Q: What does PBEsol give for RbSe (No. 189)?
A: The elastic constant C44 is 9.15 GPa, the Voigt-Reuss-Hill Poisson ratio ν_VRH is 0.285, the longitudinal sound velocity v_l (polycrystalline) is 2.623 km s⁻¹, the v_t (polycrystal) is 1.437 km s⁻¹ and the Debye temperature Θ_D from the average sound velocity is 142.6 K.

Task: estimate the PET-OMat-S (machine-learned potential) result for Rh2NiInC (No. 123).
Answer: elastic constant C44 43.76 GPa, Voigt-Reuss-Hill Poisson ratio ν_VRH 0.368, longitudinal sound velocity v_l (polycrystalline) 5.281 km s⁻¹, v_t (polycrystal) 2.410 km s⁻¹ and Debye temperature Θ_D from the average sound velocity 342.3 K

Task: estimate the MACE-MPA-0 (machine-learned potential) result for MnFe2PdNi2 (P4mm).
Answer: elastic constant C44 103.6 GPa, Voigt-Reuss-Hill Poisson ratio ν_VRH 0.309, longitudinal sound velocity v_l (polycrystalline) 5.065 km s⁻¹, v_t (polycrystal) 2.664 km s⁻¹ and Debye temperature Θ_D from the average sound velocity 380.3 K

Task: estimate the PET-OMat-S (machine-learned potential) result for WPd12Sn3 (No. 123).
Answer: elastic constant C44 69.46 GPa and Voigt-Reuss-Hill Poisson ratio ν_VRH 0.326

Task: estimate the EAM (force field) result for Fe5Pt (No. 166) (remark: not the ground state).
Answer: elastic constant C44 22.02 GPa, Voigt-Reuss-Hill Poisson ratio ν_VRH 0.413, longitudinal sound velocity v_l (polycrystalline) 4.255 km s⁻¹, v_t (polycrystal) 1.634 km s⁻¹ and Debye temperature Θ_D from the average sound velocity 225.5 K

Task: estimate the MACE-MPA-0 (machine-learned potential) result for La3Cu2Zn7 (C2/m).
Answer: elastic constant C44 32.93 GPa, Voigt-Reuss-Hill Poisson ratio ν_VRH 0.309, longitudinal sound velocity v_l (polycrystalline) 3.658 km s⁻¹, v_t (polycrystal) 1.922 km s⁻¹ and Debye temperature Θ_D from the average sound velocity 239.0 K

Task: estimate the PET-OMAD-S (machine-learned potential) result for HfZrNbN2 (No. 160).
Answer: elastic constant C44 96.25 GPa and Voigt-Reuss-Hill Poisson ratio ν_VRH 0.294

Task: estimate the vdW-DF-cx result for RbHI2 (No. 140).
Answer: elastic constant C44 3.19 GPa, maximum phonon frequency at Γ (simulation cell) 946.2 cm⁻¹, Voigt-Reuss-Hill Poisson ratio ν_VRH 0.293, longitudinal sound velocity v_l (polycrystalline) 2.114 km s⁻¹, v_t (polycrystal) 1.143 km s⁻¹ and Debye temperature Θ_D from the average sound velocity 114.3 K

Task: estimate the MACE-MPA-0 (machine-learned potential) result for Ni5Al (No. 189).
Answer: elastic constant C44 57.34 GPa, Voigt-Reuss-Hill Poisson ratio ν_VRH 0.327, longitudinal sound velocity v_l (polycrystalline) 5.820 km s⁻¹, v_t (polycrystal) 2.949 km s⁻¹ and Debye temperature Θ_D from the average sound velocity 439.8 K

Task: estimate the PET-OMat-S+D3(BJ) (machine-learned potential) result for Au2BrI (No. 101).
Answer: elastic constant C44 8.58 GPa and Voigt-Reuss-Hill Poisson ratio ν_VRH 0.337

Q: What does PET-MAD-S 1.6+D3(BJ) (machine-learned potential) give for In2GaP2Sb (I-4m2)?
A: The elastic constant C44 is 34.47 GPa, the Voigt-Reuss-Hill Poisson ratio ν_VRH is 0.301, the Vickers hardness predicted by an empirical model is 4.263 GPa, the longitudinal sound velocity v_l (polycrystalline) is 4.401 km s⁻¹, the v_t (polycrystal) is 2.346 km s⁻¹ and the Debye temperature Θ_D from the average sound velocity is 263.2 K.

Q: What does EAM (force field) give for FeNi6 (No. 139)?
A: The elastic constant C44 is 157.9 GPa, the Voigt-Reuss-Hill Poisson ratio ν_VRH is 0.286, the longitudinal sound velocity v_l (polycrystalline) is 6.254 km s⁻¹, the v_t (polycrystal) is 3.423 km s⁻¹ and the Debye temperature Θ_D from the average sound velocity is 515.4 K.